[r2SCAN meta-GGA] tetragonal RuLaGe (space group No. 129): rigidity modulus = 37 GPa, Young modulus = 94 GPa
[r²SCAN+rVV10] Th3C2S2 (space group R-3m): rigidity modulus = 24 GPa, Young modulus = 63 GPa